DFT results

With LDA, we obtain for a neutral Mo vacancy (V_Mo) (site 2 of 2) in TiMo3Te8 [P-6m2, #187] (36-atom host supercell, chemical potentials taken from the elemental phases) (remark: doubtful: it includes the strain energy of another functional's geometry) a formation energy of 3.56 eV.